TaTiW6 (P4/mmm, No. 123) was studied in PBEsol (remark: without LO-TO splitting), where its maximum zone-center phonon frequency (no LO-TO splitting) equals 305 cm-1.
Within r²SCAN, BaCu2GeS3Se (P1, No. 1) (+2% biaxial strain in the (100) plane) is found to have a d_max from S to its first coordination shell of 2.478 Å and a strain perpendicular to the (100) plane of -1.619 %.
Within ωB97X, Sr4Se3Te (I4/mmm) is found to have a calculated lowest direct band-gap energy E_dir of 7.174 eV.
Within r²SCAN, Al2NP (Pmc21) (-3% uniaxial strain along [010]) is found to have a mean atomic volume of 14.5 A^3/atom.
Ga2PSb (I-42d, No. 122) was studied in r²SCAN, where its mean atomic volume equals 24.1 A^3/atom.
Within HSE06, MoNiSi2 (P4/nmm, No. 129) is found to have a mean atomic volume of 12.8 A^3/atom.
B2 NiAl (+6.75% shear strain between [001] and [110]) was studied in PBEsol, where its minimum optical phonon frequency ω_min at the Γ point (imaginary modes negative) equals 257.9 cm-1.
ZrTeS4 (P2/m) (+1.8% shear strain between [100] and [010]) was studied in r2SCAN+D3(BJ), where its calculated electronic band gap equals 1.17 eV.
Within PET-OMat-S (machine-learned potential), Mo2IrNiCu2Al2 (P-4m2, No. 115) (remark: doubtful: it relaxed to a cell whose proportions differ from the given one's by over 8%) is found to have a shear modulus (VRH average) of 51.93 GPa, a polycrystalline Young's modulus (Hill) of 142.5 GPa, a second-order elastic constant C11 of 244.1 GPa, a second-order elastic constant C12 of 131.0 GPa, a second-order elastic constant C13 of 173.1 GPa and a second-order elastic constant C33 of 231.5 GPa.
Within HSE06, Mg2AgInSe4 (I-42m) (-0.75% biaxial strain in the (100) plane) is found to have a calculated lowest direct band-gap energy E_dir of 2.179 eV, a strain energy of 0.429 meV per atom and an average in-plane normal stress (+ tensile, − compressive) of -0.339 GPa.
Within HISS, Ru2CuAl3 (Cmmm, No. 65) is found to have a Θ_D (elastic) of 585.2 K.
BaSrBiTaO6 (R3, No. 146) was studied in r²SCAN, where its highest Gamma-point phonon wavenumber of the calculated cell equals 769.1 cm-1 and its ΔE_mix vs. R-3 Ba2BiTaO6 and R-3 Sr2BiTaO6 equals 4.795 meV per atom.
Within Stillinger-Weber (force field), Cd4HgS4Te (I-4m2, No. 119) (remark: without LO-TO splitting) is found to have a maximum zone-center phonon frequency (no LO-TO splitting) of 371 cm-1.
ZrPd6Pt2 (Immm, No. 71) was studied in PBEsol, where its polycrystalline P-wave velocity equals 4.821 km s⁻¹, its aggregate shear-wave velocity V_S equals 2.358 km s⁻¹ and its Θ_D (elastic) equals 318.9 K.
Ti4ZrN4 (I4/m, No. 87) (-4.5% biaxial strain in the (001) plane, other dimensions held) was studied in r²SCAN (remark: without LO-TO splitting), where its maximum zone-center phonon frequency (no LO-TO splitting) equals 696 cm-1.
Nb2Al3 (P4/m, No. 83) was studied in r²SCAN, where its resistivity ρ at 300 K equals 28.0 μΩ cm.
KCaBiI6 (P312, No. 149) was studied in MACE-MPA-0 (machine-learned potential), where its bulk modulus equals 8 GPa.
Within optB88-vdW, PtTe2 (Pnnm, No. 58) is found to have an electronic density of states near the Fermi level (within about 0.2 eV) of 0.698 states/eV per atom.
Within PBEsol, SrHgSi (P6_3/mmc, No. 194) (+2.4% uniaxial strain along [0001]) is found to have a minimum optical phonon frequency ω_min at the Γ point (imaginary modes negative) of 45.87 cm-1.
Within evGW0@r2SCAN, AlScO3 (P2_1/m, No. 11) is found to have a calculated lowest direct band-gap energy E_dir of 7.300 eV.
Within PBEsol, A15 V3Au (+1.2% biaxial strain in the (001) plane) (remark: doubtful: the average over energy may be far from the value at the Fermi level itself, and can even change the other way) is found to have an electronic density of states near the Fermi level (within about 0.2 eV) of 1.770 states/eV per atom.
Within vdW-DF, W3Ta (R-3m, No. 166) (on the lattice of W3Fe) is found to have a calculated electronic band gap of 0.00 eV.
Within LDA, Mo5Pt3 (Cmmm) (on the lattice of Nb5Pt3) is found to have an electronic density of states near the Fermi level (within about 0.2 eV) of 1.079 states/eV per atom.
Within PET-MAD-S 1.6 (machine-learned potential), Y3LiAl3Ge2 (P-62m, No. 189) (remark: without LO-TO splitting) is found to have a maximum zone-center phonon frequency (no LO-TO splitting) of 431 cm-1.